Computed values

Bi₂Au₂NaRb₃ (space group No. 6)
functional: r2SCAN shifted to the HSE06 gap+SOC
n(589 nm) at 32° from the a axis: 2.82
n (E ∥ b, λ = 589 nm): 4.33
principal refractive index at 589 nm (axis inclined 50° to c): 4.38